PBEsol on HSE06 geometries predicts that lanthanum substituting for zirconium adjacent to gallium substituting for zirconium in monoclinic ZrO₂ (charge -1, spin 1/2, about C1 symmetry, nucleus: Zr with 7 O at 2.02 to 2.34 Å, 2.14 Å from the atom with the most spin) (remark: this charge is never the stable one) has a quadrupole coupling eQVzz/h of ⁹¹Zr of -28.0 MHz and a net spin on the atom (in its Voronoi cell) of 0.000 electrons.